{"formula": "La2Rh4GaAl3", "sg": "P-4m2", "xc": "r2SCAN meta-GGA", "lowest optical phonon at the zone centre (negative if imaginary) [cm⁻¹]": 51.54}
{"formula": "MnCu14Sn", "sg": "P4/mmm", "xc": "DFT (PBEsol)", "lowest optical phonon at the zone centre (negative if imaginary) [cm⁻¹]": 75.92}